| compound | case | theory | Cu–H internuclear separation for the new bond in the first-listed product [Å] | Mayer bond order of the first product's new copper–hydrogen bond | q_Hirshfeld(Cu) in product 1 [e] | d(Si–O) of the new bond in the second product [Å] | Mayer bond index for the Si-O bond formed in the second product | net charge on Si in the second product from Hirshfeld population analysis [e] |
|---|---|---|---|---|---|---|---|---|
| gas-phase ligand exchange Cu(acac)2 + SiH(CH3)3 → CuH(acac) + Si(CH3)3(OC(CH3)(CHC(CH3)(O))) | acac: acetylacetonate | ωB97X-D3(BJ) | 1.50 | 0.94 | 0.52 | 1.68 | 1.01 | 0.45 |